First-principles data

## GeSi$_{2}$ (Imma)
r2SCAN results
calculated lowest direct band-gap energy E$_{dir}$: 0.706 eV

## SnSiO4 (Cmmm), +1% biaxial strain in the (001) plane
GW (G₀W₀@PBEsol) results
calculated lowest direct band-gap energy E$_{dir}$: 3.976 eV

## MoSSe (P$\bar{6}$m2)
GW (G₀W₀@PBE) results
remark: doubtful
calculated lowest direct band-gap energy E$_{dir}$: 1.285 eV

## Pb4Cd4S7Se (Cm)
revTPSS results
calculated lowest direct band-gap energy E$_{dir}$: 1.758 eV

## LaLuAl$_{2}$O$_{6}$ (R32), at the lattice parameters of LaScAl$_{2}$O$_{6}$
HSE06 results
calculated lowest direct band-gap energy E$_{dir}$: 6.655 eV

## ordered MoS$_{1.25}$Te$_{0.75}$ (Pm)
HSE06@PBE results
calculated lowest direct band-gap energy E$_{dir}$: 1.507 eV

## brookite TiO2 (Pbca), -1% uniaxial strain along [001]
LDA results
calculated lowest direct band-gap energy E$_{dir}$: 2.190 eV
experiment: unstrained TiO2 (brookite, Pbca): band gap = 3.2 eV (approximate)

## La$_{3}$ScO$_{6}$ (P3m1), at the lattice parameters of La$_{3}$GdO$_{6}$
PBE0 results
calculated lowest direct band-gap energy E$_{dir}$: 5.874 eV